Simulation summary

| Formula | Space group | Case | lab value | Method | Remark | Result |
|---|---|---|---|---|---|---|
| LiNbSO | Pmm2 | -0.8% uniaxial strain along [100] | - | r²SCAN | - | near-Fermi-level density of states (DOS, window half-width ≈ 0.2 eV) 0.289 states/eV per atom; average Fermi velocity 2.953 10⁵ m/s |
| PdCoNi$_2$ | F$\bar{4}$3m | - | - | LDA | - | near-Fermi-level density of states (DOS, window half-width ≈ 0.2 eV) 1.643 states/eV per atom; average Fermi velocity 1.877 10⁵ m/s; electron spin polarization in an energy window around E$_F$ -74.83 %; max. atomic spin moment m$_s$ 1.908 μ_B |
| WRuO$_4$ | Cmmm | (010) in-plane biaxial strain of +2% | - | GGA-PBEsol | - | near-Fermi-level density of states (DOS, window half-width ≈ 0.2 eV) 0.487 states/eV per atom; E$_{strain}$ 16.72 meV/atom; average in-plane stress (tensile positive) 12.23 GPa |
| Ge$_7$C | P$\bar{4}$3m | +3% biaxial (001) strain at constant perpendicular cell length | - | GGA-PBEsol | - | near-Fermi-level density of states (DOS, window half-width ≈ 0.2 eV) 0.121 states/eV per atom; average in-plane stress (tensile positive) 4.913 GPa |
| tistarite (Ti$_2$O$_3$) | - | (10$\bar{1}$0) in-plane biaxial strain of +2% | - | GGA-PBE | doubtful | near-Fermi-level density of states (DOS, window half-width ≈ 0.2 eV) 0.478 states/eV per atom |
| PtCuAl | P3m1 | same cell size and shape as NiCuAl | - | GGA-PBEsol | - | near-Fermi-level density of states (DOS, window half-width ≈ 0.2 eV) 0.440 states/eV per atom; average Fermi velocity 7.272 10⁵ m/s; intraband plasma frequency ω$_p$ (isotropic average) 7.711 eV; ħω_p,ab 7.271 eV; unscreened plasma frequency along c 8.522 eV; (ρλ)_avg over directions 7.090 10⁻¹⁶ Ω m² |
| ZrNbSe$_2$Te$_2$ | - | freestanding sheet | - | GGA-PBE | - | near-Fermi-level density of states (DOS, window half-width ≈ 0.2 eV) 0.566 states/eV per atom |
| AuHgSn$_8$ | C222 | uniaxial [100] strain of +1.6% | - | vdW-DF2 | doubtful | near-Fermi-level density of states (DOS, window half-width ≈ 0.2 eV) 0.494 states/eV per atom |
| WMoCo$_3$Ru$_3$ | P$\bar{6}$m2 | under 5 GPa pressure | - | GGA-PBE | - | near-Fermi-level density of states (DOS, window half-width ≈ 0.2 eV) 0.794 states/eV per atom |
| rock-salt TiN | Fm-3m | at 3 GPa | TiN (Fm-3m) at ambient pressure: plasma energy = 7 eV | GGA-PBEsol | - | near-Fermi-level density of states (DOS, window half-width ≈ 0.2 eV) 0.396 states/eV per atom; average Fermi velocity 7.442 10⁵ m/s; intraband plasma frequency ω$_p$ (isotropic average) 7.982 eV; (ρλ)_avg over directions 5.924 10⁻¹⁶ Ω m² |
| Ni | - | - | Young's modulus = 210 GPa (approximate), C11 = 250.8 GPa (fcc, single crystal, 300 K, adiabatic), C12 = 147.3 GPa (single crystal, 293 K, adiabatic), Poisson's ratio = 0.3 (annealed), longitudinal speed of sound = 5.63 km/s (polycrystal, 293 K) | GGA-PBE | doubtful | near-Fermi-level density of states (DOS, window half-width ≈ 0.2 eV) 1.696 states/eV per atom; Young's modulus E in the Hill approximation 243.7 GPa; C11 274.1 GPa; C12 156.1 GPa; Poisson's ratio (Hill) 0.292; polycrystalline longitudinal sound velocity 5.993 km/s |
| Sn$_2$S$_3$Se | P3m1 | - | - | rev-vdW-DF2 | - | near-Fermi-level density of states (DOS, window half-width ≈ 0.2 eV) 0.393 states/eV per atom |
| YHf2Zr | P-6m2 | at 1 GPa | - | GGA-PBE | - | near-Fermi-level density of states (DOS, window half-width ≈ 0.2 eV) 0.900 states/eV per atom; average Fermi velocity 2.706 10⁵ m/s |
| Si3CGe2 | Imm2 | +2% uniaxial strain along [010], other dimensions held | - | GGA-PBE | - | near-Fermi-level density of states (DOS, window half-width ≈ 0.2 eV) 0.087 states/eV per atom; E$_{strain}$ 4.485 meV/atom; uniaxial stress (+ tensile, − compressive) 4.207 GPa |
| ZrReS$_2$Se$_2$ | P$\bar{6}$m2 | same cell size and shape as WReS$_2$Se$_2$ | - | GGA-PBEsol | - | near-Fermi-level density of states (DOS, window half-width ≈ 0.2 eV) 0.818 states/eV per atom |
| Ni$_3$Sn$_2$Sb$_2$ | Cm | (001) in-plane biaxial strain of +1% | - | GGA-PBE | - | near-Fermi-level density of states (DOS, window half-width ≈ 0.2 eV) 0.421 states/eV per atom |